DFT results

r²SCAN predicts that Y₆P₃Se₂S in C2/m has a wavelength (dip in reflectance) of 630 nm and a reflectance (dip in reflectance) of 6 %.